First-principles data

Q: What does DFT-HSE06 give for the magnesium hafnium zirconium nitride Mg2HfZrN4 (P2/m)?
A: The shortest Zr–X distance (X in the first shell) is 2.208 Å and the distance from Zr to its farthest first-shell neighbor is 2.211 Å.

Q: What does r2SCAN+D3(BJ) give for Zr3TiSe2Te6 (P2/m)?
A: The shortest Zr–X distance (X in the first shell) is 2.676 Å and the distance from Zr to its farthest first-shell neighbor is 2.917 Å.